First-principles data

HSEsol predicts that a (0001)-oriented surface of Fe₂Ga₃ (space group P3̄m1) (film thickness 4.9 Å) has a net magnetic moment μ of 0.9 μB/atom.
PET-OMat-S (machine-learned potential) gives a (112̄0)-oriented surface of AlSiCN (space group P3m1) (film thickness 7.7 Å) a specific surface energy of 2.4 J/m².
r2SCAN meta-GGA predicts that the (001) surface of ZrPdGe (space group Pnma) (11.5 Å film) has a specific surface energy of 2.2 J/m².
HSE06 hybrid DFT gives a (001)-oriented surface of Sc₂Zr₂N₃ (space group C2/m) (film thickness 16.3 Å) a work function of 3.5 eV.
GGA-PBEsol gives the point defect Ni_Ag (site 2 of 2) in Ba₂Ag₂Se₃ (space group P1̄) (site fraction 1/8) a substitutional energy of 1.1 eV.
SevenNet-0 (machine-learned potential) predicts that the point defect V_Hf[0] (site 1 of 2) in Hf₄ZnC₂Sb (space group P6̄m2) (vs. pure elements, 32 atoms/cell) has a defect formation energy of 3.5 eV.
r2SCAN meta-GGA gives In₃GaV₄O₁₆ (space group C2) a directionally averaged hole effective mass (harmonic mean) of 1.275 m₀ and a ΔH_mix relative to InVO₄ (P2/c) and GaVO₄ (P2/c) of 11.81 meV atom⁻¹.
SOGGA gives a neutral Ta-on-Mo antisite (site 1 of 3) in Ta3Mo3C4 (space group P4mm) (40-atom cell) a density of electronic states g(E) within roughly 0.4 eV on either side of the Fermi level of 0.478 states/eV per atom.
GGA-PBEsol predicts that a (112̄0)-oriented surface of KLuO₂ (space group R3̄m) (film thickness 8.4 Å) has a specific surface energy of 1.2 J/m².
GGA-PBEsol predicts that Cs2MgCdSb2 (space group P-4m2) has an arithmetic mean of the Voigt and Reuss shear moduli of 11.35 GPa, a Hill-averaged Young's modulus of 28.46 GPa, an elastic stiffness c11 of 46.30 GPa, an elastic stiffness c12 of 6.81 GPa, an elastic stiffness c13 of 11.46 GPa and an elastic stiffness c33 of 25.73 GPa.
HISS gives a sheet of Ga4TeSeS2 (space group Pm) (1 layer) a calculated lowest direct band-gap energy E_dir of 2.603 eV.
r2SCAN meta-GGA predicts that the point defect Sc_Zr in ZrRuNiIn (space group F4̄3m) (site fraction 1/8) has a substitutional energy of -0.1 eV.
HSE06 hybrid DFT gives a (010)-oriented surface of AuZn₅ (space group P2₁/m) (film thickness 4.0 Å) a density of electronic states g(E) within roughly 0.2 eV on either side of the Fermi level of 0.378 states/eV per atom.
r2SCAN+D3(BJ) gives In₃GaB₄As₆Sb₂ (space group P1) a density of electronic states g(E) within roughly 0.4 eV on either side of the Fermi level of 0.092 states/eV per atom.
r2SCAN meta-GGA predicts that the point defect Pb_P in a sheet of LiAlP₂S₆ (site fraction 1/8) has a VBM depth below vacuum of 6.5 eV.
GAM predicts that the point defect V_Al[0] (site 2 of 2) in Ga₂Al₃N₅ (space group C2/m) (vs. pure elements, 40 atoms/cell) (remark: doubtful: it includes the strain energy of another functional's geometry) has a defect formation energy of 5.3 eV.
PBEsol+DMFT predicts that Rh₃Co (space group P6₃/mmc) has a maximum dynamically screened moment of a d shell in the paramagnetic state of 1.089 Bohr magnetons and a maximum equal-time d-shell moment of 1.774 Bohr magnetons.
r2SCAN meta-GGA predicts that a (110)-oriented surface of Sc₅Co₄Cu (space group P4/mmm) (film thickness 8.7 Å) has a work function of 3.9 eV.
r2SCAN meta-GGA gives an isolated sheet of Bi₂Sb₂SeSTe₄ an E_f of -0.2 eV per atom.
r2SCAN+rVV10 predicts that the point defect Ir_Hf (10-fold site) in Hf₃Te₂ (space group I4/mmm) (site fraction 1/15) has a lattice parameter a of 3.628 angstrom, a unit-cell edge length c of 18.52 angstrom, a mean distance between the dopant and its 10 nearest neighbours of 3.014 angstrom and a ΔV_atom/V_atom of -1.488 %.
r2SCAN meta-GGA gives a (110)-oriented film of Fe₂PtAu (ca. 8 Å thick, outermost gold exchanged for silver) a density of electronic states g(E) within roughly 0.2 eV on either side of the Fermi level of 0.593 states/eV per atom, a spin polarization ratio near the Fermi energy of -59.85 % and a largest local magnetic moment (spin contribution) of 3.243 Bohr magnetons.
r2SCAN meta-GGA gives MgLaCuGa₂ (space group I4̄m2) a lattice parameter a of 4.324 angstrom, a unit-cell edge length c of 10.92 angstrom, a D_calc of 5.954 g cm⁻³, a nearest-neighbor distance averaged over all atoms of 2.707 angstrom and a closest atom–atom distance of 2.493 angstrom.
r2SCAN meta-GGA predicts that Hg₂Zn₃S₃Te₂ (space group Cm) has a lattice parameter a of 7.146 angstrom, a lattice parameter b of 4.147 angstrom, a unit-cell edge length c of 17.39 angstrom, a D_calc of 6.169 g cm⁻³, a nearest-neighbor distance averaged over all atoms of 2.454 angstrom and an average distance from Zn to its 4 nearest neighbors of 2.492 angstrom.
r2SCAN meta-GGA predicts that a (112̄0)-oriented surface of VWTaC₃ (space group P3m1) (film thickness 6.1 Å) has a density of electronic states g(E) within roughly 0.2 eV on either side of the Fermi level of 0.437 states/eV per atom.